DFT results

aqueous cleavage of the Si-Si bond of SiH3-SiH3 (a cluster model of silicon) by water (helped by NH3), extra explicit waters: 3, etchant: 1 M, mechanism: associative
functional: ωB97M-V/SMD//B3LYP-D4
remark: this method missed its lab check; the change with temperature is unreliable
Gibbs free energy barrier at 80 °C (largest rise from the reactants or any preceding minimum): 89.3 kJ/mol
log10 of the per-bond transition state theory rate in s⁻¹ at 80 °C in 1 M etchant: -0.3

aqueous cleavage of the Si-N bond of Si(NH2)3-N(SiH3)2 (a cluster model of silicon nitride) by water (helped by NH4⁺), extra explicit waters: 3, etchant: 1 M, mechanism: associative
functional: ωB97M-V/SMD//B3LYP-D4
remark: this method missed its lab check; the change with temperature is unreliable; probably overstates the barrier, as another protonated group would leave first; another path, with a much lower barrier, may be taken instead; ωB97M-V's Si-N barriers are far below those from measured etch rates
Gibbs free energy barrier at 80 °C (largest rise from the reactants or any preceding minimum): 82.9 kJ/mol
log10 of the per-bond transition state theory rate in s⁻¹ at 80 °C in 1 M etchant: 0.6

Si–Si bond-breaking reaction between HF2⁻ and Si(SiH3)(SnH3)(OH)-SiH3, a cluster model for SiGeSn, in water, extra explicit waters: 3, etchant: 1 M, mechanism: associative
functional: ωB97M-V/SMD//B3LYP-D4
remark: this method missed its lab check; the change with temperature is unreliable; B3LYP-D4 and ωB97M-V disagree, so the saddle may be misplaced
Gibbs free energy barrier at 80 °C (largest rise from the reactants or any preceding minimum): 93.8 kJ/mol
log10 of the per-bond transition state theory rate in s⁻¹ at 80 °C in 1 M etchant: -1.0

the aqueous oxidation of the Si-Si bond of Si(OH)3-SiH2OH (a cluster model of silicon) by HO2⁻, 3 further explicit waters, etchant at 1 mol/L, multistep oxidation
functional: ωB97M-V/SMD//B3LYP-D4
remark: this method missed its lab check; the change with temperature is unreliable; rough, as its top isn't a saddle
Gibbs free energy barrier at 80 °C (largest rise from the reactants or any preceding minimum): 26.9 kJ/mol
log10 of the per-bond transition state theory rate in s⁻¹ at 80 °C in 1 M etchant: 8.9

H3O⁺-promoted hydrolysis of the Si–N bond of the Si3N4 model cluster Si(NH2)2F-N(SiH3)2 in water, extra explicit waters: 3, etchant: 1 M, mechanism: associative
functional: ωB97M-V/SMD//B3LYP-D4
remark: this method missed its lab check; the change with temperature is unreliable; probably overstates the barrier, as another protonated group would leave first; ωB97M-V's Si-N barriers are far below those from measured etch rates
Gibbs free energy barrier at 80 °C (largest rise from the reactants or any preceding minimum): 49.4 kJ/mol
log10 of the per-bond transition state theory rate in s⁻¹ at 80 °C in 1 M etchant: 5.6
Gibbs free energy barrier at 160 °C (largest rise from the reactants or any preceding minimum): 54.3 kJ/mol
log10 of the per-bond transition state theory rate in s⁻¹ at 160 °C in 1 M etchant: 6.4

Ge–Si bond oxidation in GeH3-SiH3 (SiGe cluster model) by aqueous H2O2, extra explicit H2O: 3, etchant: 1 mol/L, reaction type: multistep oxidation
functional: ωB97M-V/SMD//B3LYP-D4
remark: this method missed its lab check; the change with temperature is unreliable; ωB97M-V's barriers for Ge and SiGe are far above those from measured etch rates
Gibbs free energy barrier at 80 °C (largest rise from the reactants or any preceding minimum): 148.0 kJ/mol
log10 of the per-bond transition state theory rate in s⁻¹ at 80 °C in 1 M etchant: -9.0

aqueous oxidation of the Si-Si bond of SiH(OH)-SiH2 in the ring SiH(OH)(SiH2)4 (a cluster model of amorphous silicon) by peracetic acid, extra explicit H2O: 3, etchant: 1 mol/L, reaction type: multistep oxidation
functional: ωB97M-V/SMD//B3LYP-D4
remark: this method missed its lab check; the change with temperature is unreliable
Gibbs free energy barrier at 80 °C (largest rise from the reactants or any preceding minimum): 88.8 kJ/mol
log10 of the per-bond transition state theory rate in s⁻¹ at 80 °C in 1 M etchant: -0.3

oxidation of the Ge–H bond in the Ge cluster model GeH(GeH3)2-H by H2O2 in aqueous solution, extra explicit H2O: 6, etchant: 1 mol/L, mechanism: one-step oxidation
functional: ωB97M-V/SMD//B3LYP-D4
remark: this method missed its lab check; the change with temperature is unreliable; B3LYP-D4 and ωB97M-V disagree, so the saddle may be misplaced; probably too high, as this functional overestimates saddles with a long O-O bond; ωB97M-V's barriers for Ge and SiGe are far above those from measured etch rates
Gibbs free energy barrier at 80 °C (largest rise from the reactants or any preceding minimum): 168.5 kJ/mol
log10 of the per-bond transition state theory rate in s⁻¹ at 80 °C in 1 M etchant: -12.1